Simulation summary

chalcopyrite BeGeAs2, H_i center; the study of a defect (r²SCAN+rVV10, against HSE06's band edges); E_f(defect) at EF = (EV + EC)/2 for the most favorable chemical potentials: 2.16 eV
MgAu2HfO4 [No. 57], N_O center; the study of a defect (r²SCAN, against HSE06's band edges); E_f(defect) at EF = (EV + EC)/2 for the most favorable chemical potentials: 3.82 eV